First-principles data

When an isolated 0.78 nm thick (001) slab of tetragonal MoSi$_{2}$ [I4/mmm, No. 139] (atomic layers: 6, termination: Si on Mo (both surfaces), as-cut outer layer spacing: 1.29 Å, adsorbate: H (ordered, top surface), coverage: 9.7 atoms/nm², temperature: 300 K, current direction: [110]) is calculated with RPBE on rescaled r²SCAN geometries (remark: not checked against measurements; for the clean film: very sensitive to the Fermi level), the G$_{bal}$/G$_{bal}$,clean along the same crystal direction is 1.91.